{"compound": "amorphous HfO2 between TiN(001) electrodes with 5.2 more O per nm²", "system": "Hf atom (bonded to 5 O at 1.99 to 2.09 Å; 3.5 Å into the amorphous HfO2 from the electrode's outer plane) in a stack", "method": "PBEsol ΔSCF on r2SCAN geometries", "remark": "atoms' shifts narrowly missed their lab check; one small model of the interface; the stack has a lower, rebuilt form; the oxide's binding energies are probably too high", "Hf 4f core-level shift relative to the free HfF4 molecule (solid BE from E_F, molecular BE from E_vac) [eV]": -8.75}